Calculated properties

KSr₂SbBr₈ [No. 10] by r²SCAN+rVV10 shifted to the HSE06 gap → refractive index in the long-wavelength limit 1.93, electronic dielectric constant 3.72, n(589 nm) 2.02, optical anisotropy Δn in the long-wavelength limit 0.016, birefringence at 589 nm 0.011, V_d 13
Na₃In₃TcO₈ [No. 166] by r²SCAN shifted to the HSE06 gap → refractive index in the long-wavelength limit 1.93, electronic dielectric constant 3.72, n(589 nm) 1.98, optical anisotropy Δn in the long-wavelength limit 0.169, birefringence at 589 nm 0.198, V_d 23
AgZn₂WO₆ [No. 1] by r²SCAN shifted to the HSE06 gap → refractive index in the long-wavelength limit 2.37, electronic dielectric constant 5.62, n(589 nm) 3.14, optical anisotropy Δn in the long-wavelength limit 0.458, birefringence at 589 nm 1.763, photon energy at which the direct absorption coefficient reaches 1 μm⁻¹ 2.07 eV
Sn(NH2)2F2 [C2/m] by r²SCAN+rVV10 shifted to the HSE06 gap → refractive index in the long-wavelength limit 1.65, electronic dielectric constant 2.72, n(589 nm) 1.67, optical anisotropy Δn in the long-wavelength limit 0.105, birefringence at 589 nm 0.117, V_d 55
C₁₅H₁₀BrFO₃S [No. 2] by r²SCAN+rVV10 shifted to the HSE06 gap → refractive index in the long-wavelength limit 1.82, electronic dielectric constant 3.33, n(589 nm) 1.88, optical anisotropy Δn in the long-wavelength limit 0.287, birefringence at 589 nm 0.326, V_d 20
tetragonal K₂SnCl₆ by r²SCAN+rVV10 shifted to the HSE06 gap → refractive index in the long-wavelength limit 1.74, electronic dielectric constant 3.02, n(589 nm) 1.77, optical anisotropy Δn in the long-wavelength limit 0.005, birefringence at 589 nm 0.006, V_d 34 [observed: K2SnCl6 (I1_1 type, Fm-3m): refractive index 1.6574 (at 589 nm)]
Li₃Nd₂PmSe₆ [No. 12] by r²SCAN shifted to the HSE06 gap → refractive index in the long-wavelength limit 2.50, electronic dielectric constant 6.24, n(589 nm) 2.70, optical anisotropy Δn in the long-wavelength limit 0.107, birefringence at 589 nm 0.141, photon energy at which the direct absorption coefficient reaches 1 μm⁻¹ 3.12 eV
Li₂FeWO₆ [No. 1] by r²SCAN+U shifted to the HSE06 gap → refractive index in the long-wavelength limit 2.71, electronic dielectric constant 7.35, n(589 nm) 3.30, optical anisotropy Δn in the long-wavelength limit 0.528, birefringence at 589 nm 1.291, photon energy at which the direct absorption coefficient reaches 1 μm⁻¹ 1.47 eV
SrO₂ [No. 136] by r²SCAN shifted to the HSE06 gap → refractive index in the long-wavelength limit 1.70, electronic dielectric constant 2.89, n(589 nm) 1.72, optical anisotropy Δn in the long-wavelength limit 0.060, birefringence at 589 nm 0.063, V_d 59
C₁₂H₂₄CdN₁₀O₁₀ [No. 2] by r²SCAN+rVV10 shifted to the HSE06 gap → refractive index in the long-wavelength limit 1.70, electronic dielectric constant 2.88, n(589 nm) 1.73, optical anisotropy Δn in the long-wavelength limit 0.332, birefringence at 589 nm 0.373, V_d 28
CoH₁₀As₄O₁₆ [No. 2] by r²SCAN+U+rVV10 shifted to the HSE06 gap → refractive index in the long-wavelength limit 1.66, electronic dielectric constant 2.76, n(589 nm) 1.68, optical anisotropy Δn in the long-wavelength limit 0.072, birefringence at 589 nm 0.074, V_d 51
Na₂CeAcSe₄ [No. 10] by r²SCAN+rVV10 shifted to the HSE06 gap → refractive index in the long-wavelength limit 2.14, electronic dielectric constant 4.58, n(589 nm) 2.21, optical anisotropy Δn in the long-wavelength limit 0.095, birefringence at 589 nm 0.109, V_d 22
PbWF₅ [No. 15] by r²SCAN+U shifted to the HSE06 gap → refractive index in the long-wavelength limit 1.68, electronic dielectric constant 2.82, n(589 nm) 1.71, optical anisotropy Δn in the long-wavelength limit 0.028, birefringence at 589 nm 0.033, photon energy at which the direct absorption coefficient reaches 1 μm⁻¹ 3.32 eV
Cs2Rb3InCl6 [C2/m] by r²SCAN+rVV10 shifted to the HSE06 gap → refractive index in the long-wavelength limit 1.66, electronic dielectric constant 2.76, n(589 nm) 1.70, optical anisotropy Δn in the long-wavelength limit 0.004, birefringence at 589 nm 0.004, V_d 27
Cs₂GdYTe₄ [No. 164] by r²SCAN+rVV10 shifted to the HSE06 gap → refractive index in the long-wavelength limit 2.47, electronic dielectric constant 6.12, n(589 nm) 2.79, optical anisotropy Δn in the long-wavelength limit 0.105, birefringence at 589 nm 0.232, photon energy at which the direct absorption coefficient reaches 1 μm⁻¹ 2.52 eV
SbP₅O₁₅ [No. 11] by r²SCAN+rVV10 shifted to the HSE06 gap → refractive index in the long-wavelength limit 1.63, electronic dielectric constant 2.67, n(589 nm) 1.65, optical anisotropy Δn in the long-wavelength limit 0.028, birefringence at 589 nm 0.035, V_d 44
C₁₄H₁₈O₃ [No. 1] by r²SCAN+rVV10 shifted to the HSE06 gap → refractive index in the long-wavelength limit 1.68, electronic dielectric constant 2.82, n(589 nm) 1.71, optical anisotropy Δn in the long-wavelength limit 0.106, birefringence at 589 nm 0.120, V_d 35
CuAu-ordered GaAs₀.₅P₀.₅ by r²SCAN shifted to the HSE06 gap → refractive index in the long-wavelength limit 3.11, electronic dielectric constant 9.67, n(589 nm) 3.54, optical anisotropy Δn in the long-wavelength limit 0.003, birefringence at 589 nm 0.014, photon energy at which the direct absorption coefficient reaches 1 μm⁻¹ 2.03 eV
Na₄BaHg₃F₁₂ [No. 204] by r²SCAN shifted to the HSE06 gap → refractive index in the long-wavelength limit 1.58, electronic dielectric constant 2.49, n(589 nm) 1.60, V_d 44, photon energy at which the direct absorption coefficient reaches 1 μm⁻¹ 4.81 eV, theoretical absorption onset energy minus bandgap 0.76 eV
C₁₄H₁₆N₈O₄Pt [No. 2] by r²SCAN+rVV10 shifted to the HSE06 gap → refractive index in the long-wavelength limit 1.84, electronic dielectric constant 3.40, n(589 nm) 1.91, optical anisotropy Δn in the long-wavelength limit 0.250, birefringence at 589 nm 0.300, V_d 18
Pb₂MnTeO₆ [No. 225] by r²SCAN+U shifted to the HSE06 gap → refractive index in the long-wavelength limit 2.31, electronic dielectric constant 5.36, n(589 nm) 2.41, photon energy at which the direct absorption coefficient reaches 1 μm⁻¹ 3.42 eV, theoretical absorption onset energy minus bandgap 1.00 eV, photon energy at which the direct absorption coefficient reaches 10 μm⁻¹ 4.10 eV
K5NaO2Cl2 [Amm2] by r²SCAN+rVV10 shifted to the HSE06 gap → refractive index in the long-wavelength limit 1.61, electronic dielectric constant 2.59, n(589 nm) 1.66, optical anisotropy Δn in the long-wavelength limit 0.005, birefringence at 589 nm 0.008, photon energy at which the direct absorption coefficient reaches 1 μm⁻¹ 2.73 eV
C13H9NOS [P21] by r²SCAN+rVV10 shifted to the HSE06 gap → refractive index in the long-wavelength limit 1.96, electronic dielectric constant 3.83, n(589 nm) 2.06, optical anisotropy Δn in the long-wavelength limit 0.596, birefringence at 589 nm 0.706, V_d 10
C8H16HgMnN12S8 [I-4] by r²SCAN+rVV10 shifted to the HSE06 gap → refractive index in the long-wavelength limit 1.88, electronic dielectric constant 3.54, n(589 nm) 1.94, optical anisotropy Δn in the long-wavelength limit 0.177, birefringence at 589 nm 0.194, V_d 23